Simulation summary

SrFeOsO6 in P312, no. 149 was studied in HSE06 (remark: doubtful: it includes the strain energy of another functional's geometry), where its energy of mixing from SrOs2O6 and SrFe2O6 in the P-31m structure equals -106.3 meV/atom. Within GFN1-xTB (tight binding), a neutral carbon vacancy defect (Vac_C) in Si4C in C2, no. 5 (40-atom cell) is found to have a calculated widest gap near the Fermi level of 0.207 eV and a calculated gap between filled and empty levels of 0.207 eV. When Si0.8C0.2 (alloy, amorphous) is measured, the band gap is 2.0 eV (film, plasma-deposited from SiH4 and C2H4). A neutral sulfur antisite on the tellurium site (S_Te) (next to 3 W) in WVS3Te in P3m1, no. 156 (36-atom cell, from the pure elements) was studied in r²SCAN+D3(BJ) (remark: doubtful: it includes the strain energy of another functional's geometry), where its defect formation energy equals -1.6 eV. Within r²SCAN+rVV10, Ca substituting for La (8-fold site) in La2SiO5 in P21/c (1 in 8) is found to have a net spin moment of the cell of 1 μB and a largest spin moment on one atom of 0.642 μB. Se substituting for S (site 4 of 4) in TaSn3S8 in P-3m1 (1 in 24) was studied in BEEF-vdW (remark: doubtful: it includes the strain energy of another functional's geometry), where its substitution energy equals 0.3 eV. Within r²SCAN, a carbon atom occupying a nitrogen lattice site (C_N) (next to 6 Ta) in Ta2VN3 in P-6m2, no. 187 (1 in 12) is found to have a density of states within about 0.4 eV of the Fermi level of 0.265 states/eV per atom. Within r²SCAN, Ta2Mo3(0001) surface in R-3m, no. 166 (18.5 Å film) is found to have a surface energy of 3.7 J/m². Pd3NiSb8 in R-3, no. 148 was studied in HSE06, where its density of states within about 0.4 eV of the Fermi level equals 0.294 states/eV per atom. Within LDA, As substituting for S (next to 3 Ca and 3 Sb) in Ca3Sb2S4Te2 in R-3m (1 in 16) (remark: doubtful: the moment doesn't fit the electron count, so bands are partly filled on this k-mesh) is found to have a calculated widest gap near the Fermi level of 0.896 eV and a calculated gap between filled and empty levels of 0.000 eV. Y3AuZn2(110) surface in P4/mmm, no. 123 (10.0 Å film) was studied in r²SCAN, where its surface energy equals 1.1 J/m². A neutral germanium antisite on the carbon site (Ge_C) (site 1 of 2) in 4H-GeC (32-atom cell) was studied in r²SCAN0, where its calculated widest gap near the Fermi level equals 2.641 eV and its calculated gap between filled and empty levels equals 2.641 eV. CaCu4P2 in P2/m was studied in PBEsol, where its density of states within about 0.4 eV of the Fermi level equals 0.259 states/eV per atom. Within PBEsol, RuCuAl4(101) surface in P4/mmm, no. 123 (13.4 Å film) is found to have a surface energy of 1.4 J/m². Within HSE06, a mercury atom occupying a copper lattice site (Hg_Cu) in K2NaCuF6 in Fm-3m, no. 225 (1 in 4) is found to have a calculated widest gap near the Fermi level of 3.464 eV, a calculated gap between filled and empty levels of 0.997 eV, a net spin moment of the cell of 7 μB and a largest spin moment on one atom of 1.210 μB. Within PBEsol, Na4Ag2I5Cl in C2/m, no. 12 is found to have a mean distance from Cl to its 6 nearest neighbours of 2.980 Å and a mean distance from I to its 6 nearest neighbours of 3.126 Å. The (110) surface of MgPd2Cu in Fm-3m (10.7 Å film) was studied in MACE-MPA-0 (machine-learned potential), where its surface energy equals 1.2 J/m².